Calculated properties

- RbLi3BeO3 (Cmcm): r2SCAN net moment 0.00 μB/atom
- F5ILiRu (#2): r2SCAN+rVV10 largest atomic moment 1.43 μB, magnetisation 0.00 T, lead of parallel spins over the best other order -68 meV per magnetic atom
- B19 Mg0.5Cd0.5: r2SCAN density 5.44 g/cm³, energy above competing phases -32 meV/atom, cohesive energy 1.50 eV/atom, states at Fermi level 0.27 per eV per atom
- CoCs2F6 (#225), bands: r2scan: constrained RPA (on r2SCAN's bands without spin) repulsion U in the frontier d bands by constrained RPA 5.8 eV, Hund's coupling J in the frontier d bands by constrained RPA 0.40 eV, ratio U/W of the frontier d bands by constrained RPA 1.90, ratio of the cost of moving an electron between two ions to its orbitals' spread by hopping 30.21
- ordered ZrBr2.5Cl0.5 (#38): HSE06 theoretical band gap 0.91 eV
- LiRbS4Zn3 (#160): HSEsol volume 20.3 Å³/atom
- Cs2RbTe2 (#12): r2SCAN+rVV10 net moment 0.00 μB/atom
- MgMnTc2O6 (R3): r2SCAN+U, by a search for non-collinear orders net moment with spins free to turn 1.64 μB per formula unit
- Cs2O13V5 (#5): r2SCAN+U (remark: the magnetic order is undecided) largest atomic moment 0.65 μB, magnetisation 0.03 T, lead of parallel spins over the best other order 0.0 meV per magnetic atom
- AgAt4Cs2Fr (#121): r2SCAN volume 51.3 Å³/atom
- AgBr4Cu (#15): rev-vdW-DF2 net moment 0.00 μB/atom
- Cs2Be2PtSe4 (Cmc21): r2SCAN with spin-orbit coupling spin splitting at the valence edge in r2SCAN 1 meV, spin splitting at the conduction edge in r2SCAN 5 meV, valley splitting of the valence edge in r2SCAN 0.000 meV
- AgMg7 (#123): r2SCAN net moment 0.00 μB/atom
- LiO3V (#40): r2SCAN+rVV10 density 2.74 g/cm³, cohesive energy 5.51 eV/atom; vs experiment: LiO3V (monoclinic, C2/c): density 3.0005 g/cm³
- AuSbTe (P-3m1): r2SCAN+rVV10 net moment 0.00 μB/atom
- AgAlCa (#62): r2SCAN volume 22.1 Å³/atom
- LiLuO2 (#8): r2SCAN density 7.54 g/cm³, energy above competing phases 8 meV/atom, cohesive energy 6.07 eV/atom
- Co3HRe5 (#156): r2SCAN density 17.13 g/cm³, energy above competing phases 128 meV/atom, cohesive energy 5.90 eV/atom, states at Fermi level 0.66 per eV per atom
- α-quartz-type FePO4 (P3121): r2SCAN net moment 0.00 μB/atom
- O6Pb2SrTe (#148), gap: HSE06, wavelength: 589, thickness: 500: r2SCAN with independent particles and HSE06's gap, where absorption reaches 1 per μm (remark: by direct transitions alone, 0.05 eV above the indirect gap) photon energy at which absorption reaches 1 per μm 4.34 eV
- As4Li3Ti3 (#164): r2SCAN density 4.85 g/cm³, energy above competing phases 116 meV/atom, cohesive energy 3.87 eV/atom, states at Fermi level 0.30 per eV per atom
- NaAlS2 (I4/mcm): r2SCAN+rVV10 theoretical band gap 3.99 eV
- Ag2CsNbS4 (#121): r2SCAN+rVV10 energy of formation -0.82 eV/atom
- MnGeO4 (I41md): r2SCAN+U+rVV10 net moment 0.00 μB/atom